* LaYbH2O4 (space group Pm): GGA-PBEsol (remark: doubtful: the cell and its end members may not have kept one structure) mixing energy relative to YbHO2 and LaHO2 in the P21/m structure 27.13 meV per atom